DFT results

F at the asymmetric 31° grain boundary (-5 -3 4)/(-3 2 1) in θ-CuAl2 (lowest arrangement found, 3.63 solute atoms per nm²) was studied in PBEsol (remark: not checked against measurements; the solute changed the boundary's structure; may depend on the cell's size), where its avg. per-solute segregation energy (ref. ground-state site in bulk CuAl₂, negative = attractive) equals -0.54 eV.